Calculated properties

crystal, space group, theory, remark, result
cubic GdAlF6, Fm-3m, r2SCAN, the magnetic order is undecided, maximum on-site magnetic moment 6.85 Bohr magnetons; Js 0.63 T; FM stabilisation energy against the most favourable competing order 0.0 meV per magnetic atom
orthorhombic CdZn4Se4S, Imm2, r²SCAN+rVV10, -, ρ 5.24 g/cm^3; signed distance to the hull of all other phases (positive above) 13 meV per atom; atomization energy per atom 3.02 eV atom⁻¹
trigonal CaAu6Bi2 (0001), P3m1, r2SCAN, -, surface energy 0.67 J m-2
tetragonal Sc4SiS3, I4/mmm, the RPA on formation and cohesion (on r²SCAN's orbitals), -, cohesive energy in the random-phase approximation 5.30 eV atom⁻¹; RPA formation energy -1.75 eV atom⁻¹